First-principles data

B2PN, two-dimensional crystal, uniaxially strained by -1.6% along a shortest lattice vector / DFT-PBEsol (remark: doubtful: the differences between the cells may be largely numerical noise or rounding) / CBM effective mass 0.55 mₑ
high quartz (silica), biaxially strained by +3% in the (11-20) plane, cell otherwise fixed / DFT-PBEsol / E(ε) − E(0) 21.69 meV/atom / mean biaxial stress (tension positive) 8.706 GPa
Ir-Cu-Al compound IrCuAl3 (space group P3m1, No. 156) / PET-MAD-S 1.6 (machine-learned potential) / average volume per atom 15.2 Å³ per atom
magnesium zinc oxide Mg3ZnO4 (space group P4/mmm, No. 123), at p = 2.5 GPa / DFT-PBEsol / length of lattice vector a 2.976 Å / lattice parameter c 8.407 Å / density 4.510 g cm⁻³ / average nearest-neighbor distance ⟨dNN⟩ 2.092 Å / min. O–1NN distance 2.080 Å / maximum first-shell bond length around oxygen 2.123 Å